DFT results

low quartz (silica), pair made of a N substitutional on O and a vacancy on the O sublattice (NO–VO) by DFT-HSE06 (remark: N_O–v_O(+2) is lower with its parts further apart; a lower state of N_O–v_O(+2) may be missing; N_O–v_O(+2) may not be converged) -> binding energy for N_O^{0} + V_O^{2+} → (N_O-V_O)^{2+} (isolated defects minus complex) 0.26 eV